[r2SCAN ΔSCF] TiN(001)/a-Al2O3/TiN(001) stack, Al atom (bonded to 4 O at 1.86 to 1.99 Å and 1 N at 1.92 Å; 2.1 Å into the amorphous Al2O3 from the electrode's outer plane) in a stack (remark: atoms' shifts narrowly missed their lab check; one small model of the interface; the stack has a lower, rebuilt form; the oxide's binding energies are probably too high): BE(Al 2p) from the Fermi level after calibration against a single measured line = 75.90 eV